Calculations on a surface Al atom (bonded to 3 O, and to O of the adsorbate; 0.3 Å above the adsorbate-free surface's top heavy atom) beside intact adsorbed MoOCl4 on bare alpha-Al2O3 (0001) (at a coverage of 0.73/nm²) with PBEsol ΔSCF on r2SCAN+rVV10 geometries (remark: its lab check passed, but had no case like this; partly dissociated, with a bond stretched by over 18%; its calibration, in a metal, may not carry over; a bond of the surface opens) yield an EB(Al 2p3/2) (adsorbate-free surface E_vac = 0, calibrated to one experimental line) of 78.65 eV. Calculations on a surface Al atom (bonded to 6 Ru, and to 2 O of the adsorbate; 0.2 Å above the adsorbate-free surface's top heavy atom) beside reacted O2 (split into 2 × O (on Al and Ru)) on clean RuAl(110) (at a coverage of 1.00/nm²) with r2SCAN ΔSCF on r2SCAN+rVV10 geometries (remark: its lab check passed, but had no case like this; its calibration, in a metal, may not carry over; other products may be lower) yield an Al 2p3/2 core-electron binding energy (CEBE) from EF on a scale anchored to one measured line of 72.47 eV. With HSE06 ΔSCF on r2SCAN+rVV10 geometries, we obtain for a surface Al atom (bonded to 3 N, and to Cl of the adsorbate; level with the adsorbate-free surface's top heavy atom) beside reacted MoO2Cl2 (split into ClMoO2 (on Al and N) and Cl (on Al)) on bare AlN(10-10) (coverage 1.08 per nm²) (remark: its lab check passed, but had no case like this; its calibration, in a metal, may not carry over; other products may be lower) an EB(Al 2p3/2) (adsorbate-free surface E_vac = 0, calibrated to one experimental line) of 78.18 eV. With HSE06 ΔSCF on r2SCAN+rVV10 geometries, we obtain for an Al atom (bonded to 3 Cl, and to O of the surface) of intact adsorbed AlCl3 on amorphous SiO2 with 4.1 OH per nm² (coverage 0.69 per nm²) (remark: its lab check passed, but had no case like this; one small patch, and a learned potential made the glass; the surface is metastable, as it has a lower form; its calibration, in a metal, may not carry over) an EB(Al 2p3/2) (adsorbate-free surface E_vac = 0, calibrated to one experimental line) of 81.10 eV. With PBEsol ΔSCF on r2SCAN+rVV10 geometries, we obtain for a surface Al atom (bonded to 6 Ni and 3 Al, and to C of the adsorbate; 0.1 Å below the adsorbate-free surface's top heavy atom) beside reacted hexafluorobutadiene (split into 2 × F (on Al) and C4F4 (on Al and Ni)) on bare NiAl(110) (coverage 1.08 per nm²) (remark: its lab check passed, but had no case like this; its calibration, in a metal, may not carry over; other products may be lower) an Al 2p3/2 core-electron binding energy (CEBE) from EF on a scale anchored to one measured line of 72.71 eV. Calculations on a surface Al atom (bonded to 9 Al, and to Zn of the adsorbate; 0.1 Å above the adsorbate-free surface's top heavy atom; one of 3 alike) beside reacted ZnEt2 (split into C2H5Zn (on Al) and C2H5 (on Al)) on bare Al(111) slab (at a coverage of 0.91/nm²) with r2SCAN ΔSCF on r2SCAN+rVV10 geometries (remark: its lab check passed, but had no case like this; other products may be lower) yield an Al 2p3/2 core-electron binding energy (CEBE) from EF on a scale anchored to one measured line of 72.50 eV, an Al 2p3/2 binding energy shift relative to the substrate peak of -0.15 eV, an initial-state component of the Al 2p3/2 binding energy shift with respect to the substrate line of -0.10 eV and a final-state contribution to the Al 2p3/2 core-level shift relative to the substrate peak of -0.05 eV.